Computed values

r²SCAN+rVV10 gives BaNiPaSe4 in P21/m a mean Bader effective charge QB of Ba of 1.44 e, a mean Bader effective charge QB of Ni of 0.22 e, a mean Bader effective charge QB of Pa of 2.08 e and a mean Bader effective charge QB of Se of -0.94 e.
r²SCAN+SOC predicts that AgMoO2(AsO4) in P212121 has a r2SCAN-calculated gap including spin-orbit effects of 2.05 eV.
r²SCAN+U predicts that Mg14FeCrO16 in Pmmm has a formation energy of -2.84 eV per atom.
r2SCAN gives La2BiO5 in C2 a band gap pressure coefficient of 22.1 meV/GPa, a theoretical volumetric deformation potential of the energy gap of -2.02 eV, a theoretical logarithmic volume derivative of the minimum direct bandgap of -3.08 eV and a bulk modulus (K) of 91.6 GPa.
r²SCAN+rVV10 predicts that Y4InAsTe2 in P2/m has an intensity reflection coefficient at 450 nm of 33 %, an intensity reflection coefficient at 550 nm of 33 %, an intensity reflection coefficient at 633 nm of 34 % and an intensity reflection coefficient at 650 nm of 34 %.
r2SCAN predicts that the 193Ir Mössbauer spectrum of W3RuIr2 in P4/mmm has an Ir Mössbauer isomer shift with respect to iridium metal of 0.76 mm/s.
r2SCAN predicts that CuTeF6 in P-1 has an atomic volume of 14.4 Å³ per atom.
r2SCAN gives BaSiO3 in P21/c a formation energy of -3.22 eV per atom. When BaSiO3 (P212121) is measured, the formation enthalpy is -1623.6 kJ/mol (298 K).